Crystal & Space group & Case & Method & Remark & Substitution energy E_sub [eV] \\
\hline
Nb3Ni5Sb5 & P1 & Mo replacing Nb (MoNb) (site 1 of 2), 1/6 substitution & PET-OMat-S (machine-learned potential) & - & 1.22 \\
Ta3Al2C & P4132 & In replacing Al (InAl), 1/8 substitution & r2SCAN+rVV10 & - & 0.98 \\
Nb2C & P-3m1 & O replacing C (OC), 1/9 substitution & BEEF-vdW & - & -1.84 \\
ordered LaIn0.5Ga0.5 & P4/mmm & Cu replacing Ga (CuGa), 1/8 substitution & optPBE-vdW & - & 0.85 \\
Zr6NO & P-31c & B replacing O (BO), 1/4 substitution & SevenNet-0 (machine-learned potential) & - & 4.47 \\
Hg2SiS4 & I-4 & Ga substituting for Hg (site 2 of 2), 1 in 10 & hybrid DFT (HSE06) & doubtful: it includes the strain energy of another functional's geometry & 0.17 \\
MgGdAg & P31m & Hf replacing Gd (HfGd), 1/9 substitution & hybrid DFT (HSE06) & not the ground state; doubtful: it includes the strain energy of another functional's geometry & 1.30 \\
MgRh2Zn3Si2 & P3m1 & Bi replacing Si (BiSi) (site 1 of 2), 1/8 substitution & BEEF-vdW & - & 1.83 \\